Calculated properties

crystal, space group, system, functional, result, experimental value
ordered CdMnSe₀.₅Te₁.₅, #156, -, r2SCAN, m_e* 0.11 m₀, -
Ag2Au6GaSb, C2, -, PBEsol, average of the 12 shortest interatomic distances from the Ga site 2.894 angstrom, -
Mn2NiPdAl4, Pmmm, +3% biaxial strain in the (001) plane, PBEsol, electronic density of states near the Fermi level (within about 0.4 eV) 0.519 states/eV per atom; DOS spin polarization near E_F -24.76 %; maximum site-projected spin moment 2.237 Bohr magnetons; E_strain 16.14 meV per atom; mean in-plane stress σ_∥ (positive = tensile) 6.708 GPa, -
Ti5In4Al, P4/mmm, -, r2SCAN, average volume per atom 18.4 A^3/atom, -
BaCeAuTe₃, #63, -, PBEsol, ΔH_f -1.19 eV atom⁻¹, -
Co₆NiTa₂Ti₂, #156, -, PBEsol, ΔH_f -0.21 eV atom⁻¹, -
Mg2SiO4, P-3m1, -, r2SCAN, ΔH_f -3.06 eV atom⁻¹, "Mg2SiO4 (forsterite, Pnma): formation enthalpy -2178.5 kJ/mol (298 K)"
ZnSnSb2, I-42d, -, HSEsol+SOC, calculated minimum direct band gap 0.350 eV, "band gap 0.4 eV (chalcopyrite, 298 K)"
TaNb3AsP3, Cm, -, PET-MAD-S 1.6 (machine-learned potential), ΔH_f -1.00 eV atom⁻¹, -
Nb₂CoIr, #31, -, r2SCAN, distance from Ir to its farthest first-shell neighbor 3.414 angstrom, -
ScHfNO₂, #24, under biaxial strain of -1% in the (001) plane, HSE06, average volume per atom 12.0 A^3/atom, -
ordered Cu₂Zn₀.₅Cd₀.₅SiS₂Se₂, #1, -1% axial strain in the [010] direction, PBEsol, hole effective mass (harmonic mean over directions) 0.352 m₀; E_strain 0.551 meV per atom; uniaxial stress σ (positive in tension) -0.834 GPa, -